Computed values

[PBEsol] Co3PtNi2 (I41/amd), (001) surface, 21.0 Å film: average DOS within approximately ±0.2 eV of the Fermi level = 1.203 states/eV per atom, spin polarization around the Fermi energy = -71.86 %, maximum site-projected spin moment = 1.964 μ_B
[HSE06] tetragonal IrNi₄(101) surface (No. 87), 9.0 Å thick film: average DOS within approximately ±0.2 eV of the Fermi level = 0.245 states/eV per atom, spin polarization around the Fermi energy = -19.42 %, maximum site-projected spin moment = 1.126 μ_B
[BEEF-vdW] BaRh2Ge2 (I4/mmm), (101) surface, 3.9 Å film (remark: doubtful): average DOS within approximately ±0.2 eV of the Fermi level = 0.657 states/eV per atom
[PBEsol] monoclinic Nb₂VSe₄ (No. 12) (remark: not the ground state): average DOS within approximately ±0.2 eV of the Fermi level = 0.440 states/eV per atom, spin polarization around the Fermi energy = 30.45 %, maximum site-projected spin moment = 1.819 μ_B
[r²SCAN] tetragonal BaCrS₂(100) surface (No. 129), 4.5 Å thick film: average DOS within approximately ±0.2 eV of the Fermi level = 0.427 states/eV per atom, spin polarization around the Fermi energy = 100 %, maximum site-projected spin moment = 3.672 μ_B
[HSE06] tetragonal Rh₄Ni(100) surface (No. 87), 8.8 Å thick film: average DOS within approximately ±0.2 eV of the Fermi level = 0.955 states/eV per atom
[LDA] cubic AuInSb(110) surface (No. 216), 11.8 Å thick film: average DOS within approximately ±0.2 eV of the Fermi level = 0.545 states/eV per atom
[PBEsol] LaIr2PdAl4 (R-3m), (10-10) surface, 3.7 Å film (remark: doubtful): average DOS within approximately ±0.2 eV of the Fermi level = 0.567 states/eV per atom
[r²SCAN] rhombohedral Sc₆BiO₁₂(11-20) surface (No. 148), 9.4 Å thick film: average DOS within approximately ±0.2 eV of the Fermi level = 0.599 states/eV per atom
[vdW-DF3-opt2] W2RuNi, (100) film, about 8 Å thick ({110} on the underlying tetragonal axes): average DOS within approximately ±0.2 eV of the Fermi level = 0.826 states/eV per atom
[vdW-DF3-opt2] monoclinic Au₈Al (No. 12): average DOS within approximately ±0.2 eV of the Fermi level = 0.293 states/eV per atom
[PBEsol+SOC] Ru₄Co, thin (0001)-oriented layer, ~11 Å slab cut parallel to {111} of the cubic parent structure, with Fe occupying the outermost Ru sites: average DOS within approximately ±0.2 eV of the Fermi level = 1.764 states/eV per atom, maximum site-projected spin moment = 2.472 μ_B, largest orbital moment magnitude on any atom = 0.089 μ_B